When a C atom (in a molecule with no bond to the surface; bonded to H, O and 2 C) of intact adsorbed iPrOH on (101) surface of α-cristobalite SiO$_2$ with a single-silanol density of 4.9 nm⁻² (coverage 0.61 × 10¹⁴ cm⁻²) is calculated with PBEsol ΔSCF on r2SCAN+rVV10 geometries (remark: not checked against measurements), the core-level C 1s binding-energy shift (relative to C bonded to H, O and 2 C in gaseous iPrOH) is 0.23 eV.
We ran a collision-limit estimate on ωB97M-V//PBE0-D3(BJ) on the gas-phase reaction BH3(NMe3) → BH3 + NMe3 (remark: not checked against measurements) and found that its log10 of the upper-bound first-order rate constant (s⁻¹) in the high-pressure limit at 200 °C is 1.4, its log10 of the upper-bound first-order rate constant (s⁻¹) in the high-pressure limit at 300 °C is 4.3 and its log10 of the upper-bound first-order rate constant (s⁻¹) in the high-pressure limit at 400 °C is 6.4.
When an O vacancy holding one H in amorphous In-Sn-Zn oxide (In:Sn:Zn = 3:1:2) (mean over sites) is calculated with HISS + transition-state theory with r2SCAN prefactors (remark: a learned potential made the glass; not checked against measurements; in r2SCAN it would probably ionise first at some sites), the order of magnitude (log10) of the per-second rate of the lowest-barrier H hop among the metals at 100 °C, charge state +1 is -8.5, the order of magnitude (log10) of the per-second rate of the lowest-barrier H hop among the metals at 250 °C, charge state +1 is -2.3 and the order of magnitude (log10) of the per-second rate of the lowest-barrier H hop among the metals at 400 °C, charge state +1 is 1.1.
We ran B2GP-PLYP-D3(BJ)//ωB97X-D3(BJ) on gaseous PtO2 (name: platinum dioxide) (remark: not checked against measurements) and found that its electron affinity at the fixed neutral geometry is 2.05 eV and its adiabatic EA is 2.41 eV.
We ran r2SCAN+rVV10 on a surface Mo atom (bonded to 10 Mo, and to Cl of the adsorbate; level with the adsorbate-free surface's top heavy atom; one of 4 alike) beside reacted HfCp2Cl2 (split into C10H9ClHf (on Mo), H (on Mo) and Cl (on Mo)) on pristine Mo(110) (coverage 0.89 × 10¹⁴ cm⁻²) (remark: other products may be lower) and found that its min. Mo-Mo bond distance is 2.66 Å, its upper end of the Mo–Mo bond-length range is 3.14 Å and its Mo(surface)-Cl(adsorbate) bond distance is 2.77 Å.
When an N atom (in C6H18N3Si; bonded to 2 C and Si) of reacted SiH(NMe2)3 (split into C6H18N3Si (on Co) and H (on Co)) on pristine Co(0001) (coverage 1.19 × 10¹⁴ cm⁻²) is calculated with r2SCAN ΔSCF on r2SCAN+rVV10 geometries (remark: not checked against measurements; other products may be lower), the initial-state part of the N 1s shift (relative to N bonded to 2 C and Si in gaseous SiH(NMe2)3, after adding the adsorbate-free surface's work function) is 1.55 eV.
When tetragonal (P42/nmc) Hf0.5Zr0.5O2 with La on 6.25% of the cation sites, Ge on 3.12% of the cation sites and compensating vacancies on 1.56% of the O sites (stress-free, one quasi-random Zr15Hf14La2GeO63 cell) is calculated with DFT-LDA (remark: not checked against measurements), the orientationally averaged ε$_∞$ is 5.32.
We ran r2SCAN molecular dynamics on the recoil ejection of Cl from the surface of (111) face of silicon with one chlorine atom bonded to each outermost atom (kick 25° from the outward normal at a random open azimuth to the Cl atom, which has 1 Cl-Si bond to the surface and is outermost, 1.15 nm² cell at 0 K, one trajectory after a recoil of 5.496 eV) and found that its vertical rise Δz of Cl at 11.62 fs is 0.54 Å, its vertical rise Δz of Cl at 23.69 fs is 1.01 Å, its vertical rise Δz of Cl at 41.23 fs is 1.53 Å, its vertical rise Δz of Cl at 63.87 fs is 2.04 Å, its vertical rise Δz of Cl at 89.97 fs is 2.54 Å and its vertical rise Δz of Cl at 117.18 fs is 3.04 Å.
When magnesium substituting for hafnium in m-HfO$_2$ (charge -1, spin 1/2, about C1 symmetry, nucleus: Mg with 6 O at 2.02 to 2.25 Å, part of the defect, 2.17 Å from the atom with the most spin) is calculated with PBEsol on HSE06 geometries (remark: this charge is never the stable one; the isotropic part lacks core polarization), the isotropic hyperfine constant a(²⁵Mg) is 1.95 MHz and the b(²⁵Mg) = (A∥ − a)/2 is -0.16 MHz.
When a lone Sb atom on otherwise adsorbate-free θ-TaN(0001) with Ta as the outermost layer is calculated with transition-state theory on rev-vdW-DF2 (remark: the same calculation in r2SCAN+rVV10 missed its lab check on barriers), the site-to-site jump frequency per path along the easiest direction at 25 °C is 3800 s⁻¹, the site-to-site jump frequency per path along the easiest direction at 100 °C is 220000 s⁻¹, the site-to-site jump frequency per path along the easiest direction at 250 °C is 2.2e+07 s⁻¹ and the site-to-site jump frequency per path along the easiest direction at 400 °C is 2.9e+08 s⁻¹.
We ran transition-state theory on rev-vdW-DF2//r2SCAN+rVV10 on the reaction O-H* + Hf(MeCp)2Me(OMe) → O-Hf(MeCp)2Me* + MeOH (Hf(MeCp)2Me(OMe) = methoxo(methyl)bis(methylcyclopentadienyl)hafnium) on amorphous Ta$_2$O$_5$ with 4.7 OH per 100 Å² of surface (10 Pa gas pressure, 1.27 nm² cell) (remark: this method missed its lab check on sticking probabilities; one patch of a glass that a learned potential made; the adsorbed molecule has a nearly broken bond; the slab has a lower form; with estimated vibrations) and found that its decadic logarithm of the rate coefficient in s⁻¹ for reaction out of the adsorbed state at 250 °C is 7.5.
When monoclinic (P21/c) HfO2 with Ti on 12.5% of the cation sites (clamped to the polar phase's (111) plane at 0% biaxial strain, in its own lowest orientation, one quasi-random Hf28Ti4O64 cell) is calculated with r2SCAN meta-GGA (remark: not checked against measurements; the monoclinic phase is strongly distorted), the mean strain-clamped static permittivity, electronic plus ionic is 29.6, the ε$_r$,⊥ (static, clamped), long axis ~55° and twofold axis ~55° to the film's normal, normal within its acute angle is 25.6, the orientationally averaged ε$_∞$ is 4.76, the lowest principal static dielectric constant at constant strain is 17.3, the median principal value of the static relative permittivity tensor, constant strain is 29.0 and the largest principal static dielectric constant at fixed strain is 42.6.
When the Fe + CO dissociation channel of the isolated Fe(CO) molecule is calculated with ωB97M-V//ωB97X-D3(BJ) (remark: not checked against measurements; a ground state's spin is unsure; the neutral has a lower form), the energy required to break the bond at T = 0 K is -0.10 eV.
When a wurtzite ZnO(0001) capacitor with short-circuited Rh(111) electrodes (8 cation layers, mismatch taken up by straining the fcc Rh, abrupt interfaces, no domain walls, layers counted from the electrode the polarization points away from) is calculated with r2SCAN+rVV10 (remark: not checked against measurements), the mean net Bader charge on the cations of cation layer 7 is 1.26 e and the mean net Bader charge on the cations of cation layer 8 is 1.07 e.
We ran r2SCAN meta-GGA on polar orthorhombic (Pca21) Hf0.75Zr0.25O2 with Ba on 3.12% of the cation sites and compensating vacancies on 1.56% of the O sites (stress-free, one quasi-random Hf23Zr8BaO63 cell, single domain, axis 1 the long one and 3 along the polarization as counted from fluorite) (remark: not checked against measurements) and found that its d$_{33}$ is -1.7 pm/V, its d$_{31}$ is -3.7 pm/V, its d$_{32}$ is -2.8 pm/V, its d$_{15}$ is -3.8 pm/V, its d$_{24}$ is 6.2 pm/V and its piezoelectric strain coefficient d33,f of a laterally clamped film, along c is -3.59 pm/V.
When P-doped Σ3 (111)[1$\bar{1}$0] symmetric tilt grain boundary of fcc Ir (area per solute atom of 0.77 nm²) is calculated with r2SCAN meta-GGA (remark: not checked against measurements), the free surface segregation energy E$_{seg}$ (bulk Ir substitutional reference, as-cleaved solute site, exothermic negative) is -1.81 eV.
When a Ga atom (bonded to 4 O; 3.38 Å from the defect) at interstitial H (charge -1; as H on metal; nearest metals Zn at 1.7 Å, Zn at 1.8 Å, Ga at 2.5 Å, Zn at 3.1 Å and Ga at 3.3 Å) in amorphous Ga-Zn oxide (Ga:Zn = 1:1) is calculated with LAK on r2SCAN geometries (remark: such values missed their lab check; a learned potential made the glass; usually not the lowest form at this charge), the ⁷¹Ga quadrupolar coupling constant C_Q is -16.6 MHz.
When an O atom (bonded to 2 In and 1 Zn; 3.00 Å from the defect) at an O vacancy holding two H (charge 0; as two H on metals; the missing O was bonded to 2 In and 1 Zn; nearest metals In at 2.0 Å, Zn at 2.1 Å, In at 2.1 Å, Zn at 3.6 Å and Zn at 3.6 Å) in amorphous InGaZnO4 of low density (5.53 g/cm³) is calculated with r2SCAN meta-GGA (remark: such values missed their lab check; a learned potential made the glass), the ¹⁷O C_Q is 4.16 MHz and the EFG asymmetry parameter η is 0.81.
When an As DB (AsGaIn back-bonded) near Al$_2$O$_3$/In$_{0.5}$Ga$_{0.5}$As(001) with As termination (1.4 Å into the In0.5Ga0.5As from interface 2, the lower As-terminated (001) face of In0.5Ga0.5As against Al2O3, total charge 0, reaction: As-H → bare As + H on a nearby anion) is calculated with RPBE + transition-state theory with a kT/h prefactor (remark: one path at one site in one model; not checked against measurements), the order of magnitude, log10(k/s⁻¹), of the forward rate with zero-point vibrational energy correction at 125 °C is 6.7 and the order of magnitude, log10(k/s⁻¹), of the forward rate with zero-point vibrational energy correction at 400 °C is 9.5.
We ran r2SCAN meta-GGA on ZnO (wurtzite), Be content 8.33% of cation sites (film orientation (0001), 0% biaxial strain, Zn$_{44}$Be$_4$O$_{48}$ simulation cell, one quasi-random structure) (remark: not checked against measurements) and found that its static dielectric constant perpendicular to c at fixed strain is 8.72 and its ε$_∥$(0) for E ∥ c at fixed strain is 9.58.
When B-doped antipolar orthorhombic Pbca ZrO$_2$ with 12.5% B on the cation sites and 3.12% charge-compensating O vacancies on the O sites (fully relaxed, single Zr$_{28}$B$_4$O$_{62}$ SQS) is calculated with r2SCAN+rVV10 (remark: not checked against measurements), the shortest lattice parameter of the pseudocubic cell is 5.039 Å, the pseudocubic lattice parameter b$_{pc}$, with a$_{pc}$ ≤ b$_{pc}$ ≤ c$_{pc}$ is 5.107 Å and the maximum pseudocubic lattice parameter is 5.222 Å.
We ran r2SCAN + Kubo-Greenwood on PBEsol geometries on randomly placed Ta atoms on Al sites in Al$_3$Ta (space group #139) (D0_22 phase, defects on 8% of Al sites, or 6.2 per 100 total sites, no lattice vibrations, isotropic average) (remark: not checked against measurements; the true value may be far higher, owing to localization; may be somewhat high, as the method gives the perfect crystal a resistivity too; the host has few or slow carriers, so it may be off severalfold; spin-orbit coupling, which is left out, would probably raise it) and found that its ρ$_{res}$ is 304 micro-ohm cm and its ρ$_{res}$/c (c = defect concentration) is 49 μΩ cm per % of sites.
We ran r2SCAN-D4/SMD//B3LYP-D4 with no outer waters on the aqueous equilibrium [Ru(H2O)6]³⁺ + C6H5O7³⁻ ⇌ [Ru(C6H5O7)(H2O)3] + 3 H2O (ligand, in any protonation state: citrate) (remark: the same calculation in ωB97M-V/SMD missed its lab check; the method's mean absolute error on like measurements is 8.8 log units) and found that its log10 of the association constant at 25 °C is 45.3.
We ran PBE0-D3(BJ)//ωB97X-D3(BJ) on gaseous SiH(OH) (name: hydrido(hydroxo)silicon) (remark: not checked against measurements) and found that its IE_v is 8.94 eV, its adiabatic ionization energy (AIE) is 8.58 eV, its electron affinity at the fixed neutral geometry is 0.33 eV, its adiabatic EA is 0.46 eV and its VDE (anion) is 0.54 eV.